Computed values

## Ti3Rh4Au [P4/mmm]
r2SCAN meta-GGA results
ε_2^inter(3 eV): 27
ε_2^inter(5 eV): 9.2

## Pd₈GeP₂ [C2/m, no. 12]
r2SCAN meta-GGA results
ε_2^inter(0.5 eV): 52
ε_2^inter(0.75 eV): 30
ε_2^inter(1 eV): 28
ε_2^inter(1.25 eV): 26
ε_2^inter(1.5 eV): 22
ε_2^inter(2 eV): 19

## Y₃SnN₂ [P6₃/mmc, no. 194]
r2SCAN meta-GGA results
ε_2^inter(0.5 eV): 31
ε_2^inter(0.75 eV): 27
ε_2^inter(1 eV): 22
ε_2^inter(1.25 eV): 22
ε_2^inter(1.5 eV): 20
ε_2^inter(2 eV): 12

## Sc₆Pd₅Au [Cmmm, no. 65]
r2SCAN meta-GGA results
ε_2^inter(3 eV): 4.9
ε_2^inter(5 eV): 13

## NbNi₂Pd₃ [Cmmm, no. 65]
r2SCAN meta-GGA results
ε_2^inter(0.5 eV): 60
ε_2^inter(0.75 eV): 38
ε_2^inter(1 eV): 53
ε_2^inter(1.25 eV): 47
ε_2^inter(1.5 eV): 42
ε_2^inter(2 eV): 32

## Co₂Ni [Cmcm, no. 63]
r2SCAN meta-GGA results
ε_2^inter(3 eV): 13
ε_2^inter(5 eV): 4.2

## Hf₂Ni₃Cu₂ [C2/m, no. 12]
r2SCAN meta-GGA results
ε_2^inter(3 eV): 13
ε_2^inter(5 eV): 8.9

## V₂RhC [R3̄m, no. 166]
r2SCAN meta-GGA results
ε_2^inter(0.5 eV): 69
ε_2^inter(0.75 eV): 57
ε_2^inter(1 eV): 43
ε_2^inter(1.25 eV): 49
ε_2^inter(1.5 eV): 41
ε_2^inter(2 eV): 26